Ba₆MgZnO₈ [R32]
functional: HSE12s
remark: doubtful: it includes the strain energy of another functional's geometry
ΔH_mix relative to Ba₃ZnO₄ (R3̄c) and Ba₃MgO₄ (R3̄c): -0.137 meV/atom